Simulation summary

| Crystal | Space group | Method | Remark | Lowest directional κL at 300 K (r2SCAN+U, phonon BTE) [W/m-K] | κL,max/κL,min at 300 K from the r²SCAN+U phonon BTE | Average lattice thermal conductivity at 300 K from the Boltzmann transport equation with r2SCAN+U [W/m-K] | Direction-averaged lattice thermal conductivity κL for 20 nm grains at 300 K from dispersion-corrected r2SCAN+U [W/m-K] |
|---|---|---|---|---|---|---|---|
| monoclinic Ca3Mo2O7 | No. 9 | Boltzmann equation in r²SCAN+U+rVV10 | without scattering by spins | 4.40 | 1.32 | 5.13 | 2.45 |